Simulation summary

1. α-Al2O3 (space group R-3c), on the r2SCAN structure: G0W0@r2SCAN computed band gap 9.64 eV; vs experimental value: band gap 8.8 eV (α (sapphire))